Calculated properties

- Sc₆O₅(010) surface (No. 12), 4.7 Å film: r²SCAN workfunction 2.92 eV